First-principles data

According to RPBE//rev-vdW-DF2, the reaction CH₃C(O)CHC(CH₂)O* + O* → CH₂C(O)CHC(CH₂)O* + OH* on the Ru(101̄5) surface has an activation barrier from the separately adsorbed reactants of 1.66 eV. According to RPBE//rev-vdW-DF2, the formation of Hacac* and Mo(acac)* from Mo(acac)2* and H* on Mo(321) (Hacac: acetylacetone (enol), acac: acetylacetonate) (remark: a much lower path may exist; DFT didn't follow the whole path) has an activation barrier from the separately adsorbed reactants of 2.08 eV.